Simulation summary

[DD-PBE0] O vacancy in a-InGaZnO4, N = 168 atoms, sample 7 (remark: a learned potential made the glass; not checked against measurements): transition level below conduction band (+2/0, between each charge's most stable site) = 0.14 eV